Simulation summary

[HSE03] AuRb3I2 in Immm (remark: without LO-TO splitting): highest optical phonon frequency at Γ = 76 cm⁻¹
[mBEEF] Al5GaSb3As3 in P3m1: theoretical energy gap = 0.3 eV
[WC] PtAl in Pmma (remark: doubtful: it includes the strain energy of another functional's geometry): formation energy per atom = -1.0 eV/atom [observed: PtAl (P213): formation enthalpy -47.95 kcal/mol (298 K)]
[r²SCAN] HfNiSn in P63/mmc: formation energy per atom = -0.4 eV/atom
[PBEsol] KInCl4 in I-4: volume per atom = 33 A^3/atom
[r²SCAN] SiGe3O8 in P1: formation energy per atom = -2.0 eV/atom
[PBEsol] Cd2CaK2Te4 in C2/m: volume per atom = 34 A^3/atom
[PET-OMat-S (machine-learned potential)] BaPtTeO6 in P312: compression modulus = 92 GPa
[LAK] zirconium germanate (ZrGeO4) in I4_1/amd (remark: doubtful: it includes the strain energy of another functional's geometry): formation energy per atom = -2.8 eV/atom
[GAM] SnAuCd in F-43m: N(E) within ~0.2 eV of EF = 0.381 states/eV per atom, mean magnitude of the group velocity on the Fermi surface = 10.30 10⁵ m/s, orientationally averaged unscreened plasma frequency = 6.396 eV, bulk resistivity × MFP, directional mean = 12.80 10⁻¹⁶ Ω m²
[PBEsol] InAgAt4 in I-4, under biaxial strain of +0.8% in the (001) plane: volume per atom = 43 A^3/atom
[PBEsol] LuFrSe2 in P6_3/mmc: Hill-averaged shear modulus GH = 24.06 GPa, E_VRH = 60.13 GPa, elastic tensor component C11 = 67.98 GPa, elastic tensor component C12 = 23.40 GPa, elastic tensor component C13 = 23.71 GPa
[HSE06] Nb4B2SnTe in P-6m2, uniaxially strained by -1.2% along [11-20]: N(E) within ~0.2 eV of EF = 0.317 states/eV per atom, strain energy = 1.487 meV per atom, uniaxial tensile stress (negative in compression) = -2.659 GPa
[PBEsol] Cd3SrC4N8 in R-3m (remark: doubtful): hole effective mass mh* harmonically averaged over directions = 0.757 m_e
[PBEsol] AlGaScN3 in P3m1: elastic tensor component C13 = 94.25 GPa, elastic tensor component C33 = 504.9 GPa, elastic tensor component C44 = 120.0 GPa, Poisson's ratio (Hill) = 0.242, longitudinal wave velocity of the polycrystalline aggregate = 8.968 km/s, transverse elastic wave velocity in the polycrystal = 5.230 km/s
[PET-OMat-S (machine-learned potential)] Ge2Sn7C in R3m: volume per atom = 30 A^3/atom
[r2SCAN+D3(BJ)-ATM] Ba3HfZrTiO9 in P3m1: volume per atom = 14 A^3/atom
[HSE06] AlGa2P2As in Cm, uniaxially strained by +1.6% along [100], zero transverse strain: theoretical min. direct gap = 2.116 eV
[r²SCAN] CuTi2Ge in P4/mmm: volume per atom = 15 A^3/atom
[rMS-RPBEl] BaKSeBr in P4/mmm: volume per atom = 39 A^3/atom
[PET-OMat-S (machine-learned potential)] GaIn2P3 in I-4m2, pressurized to 2 GPa: volume per atom = 24 A^3/atom
[optPBE-vdW] Co2SrGe2 in I4/mmm: volume per atom = 18 A^3/atom
[PBEsol] ZnBeGe2As4 in I-4, uniaxially strained by +1% along [110]: volume per atom = 21 A^3/atom
[r²SCAN] GeSi5C5Sn in P3m1, +1.6% (0001) biaxial strain, out-of-plane dimension fixed: mean distance to the closest neighbouring atom = 1.953 angstrom, shortest C–X distance (X in the first shell) = 1.842 angstrom, maximum first-shell bond length around carbon = 2.210 angstrom
[MEAM (force field)] L12 Pd3Fe, +4.5% (110) biaxial strain, out-of-plane dimension fixed: strain energy = 59.57 meV per atom, direction-averaged in-plane stress σip (positive for tension) = 13.08 GPa
[HSE06] Rb3KO2 in P-4m2: theoretical energy gap = 2.7 eV
[TASK] Pb2SrSe3 in P-3m1: theoretical min. direct gap = 2.135 eV
[r²SCAN] GaRhLa in Amm2: formation energy per atom = -0.8 eV/atom
[PET-OMAD-S (machine-learned potential)] Cd4MgSe5 in I-4m2: Hill-averaged shear modulus GH = 14.01 GPa, E_VRH = 38.43 GPa, elastic tensor component C11 = 73.18 GPa, elastic tensor component C12 = 32.31 GPa, elastic tensor component C13 = 44.39 GPa, elastic tensor component C33 = 59.15 GPa
[HSE06] AlVPd2 in P4/mmm: volume per atom = 14 A^3/atom
[PBEsol] Pb2SeTe in Pmm2: lowest ω_opt(Γ) (< 0 if imaginary) = -28.05 cm⁻¹
[r²SCAN] Y3AsTe2 in P-3m1, under biaxial strain of +0.75% in the (0001) plane: strain component in the direction normal to (0001) = -0.769 %